Computed values

Compound	Theory	Remark	std. dev. over samples of the defect's diffusion activation energy, q = +1, 100–400 °C [eV]
H interstitial in amorphous InGaZnO4 (cooling rate 270 K/ps)	DD-PBE0 + transition-state theory with r2SCAN prefactors	a learned potential made the glass; the activation energy is too high, to judge by measurements	0.24